Sr2AuGa7 in P4mm by r2SCAN → mean Bader basin volume (Sr) 19.1 Å³, mean Bader basin volume (Au) 27.8 Å³, mean Bader basin volume (Ga) 20.6 Å³